When RP-structured Sr2HfO4 (epitaxial (001) film at 0% misfit strain, P42/ncm symmetry, axes referred to the undistorted Ruddlesden-Popper cell, a ≤ b) is calculated with PBEsol on r²SCAN+rVV10 geometries (remark: not checked against measurements), the mean Z*aa(O) is -2.60 e, the mean O BEC along b is -2.60 e and the average Born effective charge of O along the c axis is -2.55 e.